DFT results

According to rev-vdW-DF2, the reaction Co(CO)3(NO)* → Co(CO)3* + NO* on Si-terminated CoSi2(111) precovered with 5.4 Co per nm² (1.12 nm² cell) has a transition-state Co–N bond length for the bond being broken of 3.20 angstrom, an abs(ν_imag) at the TS, rigid slab of 66 1/cm, a net charge on the adsorbate at the saddle point (Bader partitioning) of -0.72 e and a ZPE correction to the forward barrier of -0.01 eV.